Compound	Symmetry	System	Theory	Remark	Result
spinel Lu₂FeS₄	-	-	r2SCAN meta-GGA	-	spin polarisation near the Fermi level -99.57 %; largest spin moment on one atom 3.485 μB
Hf4Co7Ge6	Im-3m	W substituting for Hf, 1 in 8	r2SCAN meta-GGA	doubtful	spin polarisation near the Fermi level -2.56 %; net spin moment of the cell 3.588 μB; largest spin moment on one atom 0.995 μB